* Cr at the Σ13 (31-40)[0001] symmetric tilt grain boundary in hcp Ru, substituting for Ru 3.0 Å from the boundary plane, one solute atom per 0.83 nm²: r2SCAN meta-GGA (remark: this method missed its lab check) segregation energy relative to a substitutional site in bulk Ru (negative = favorable segregation) -0.10 eV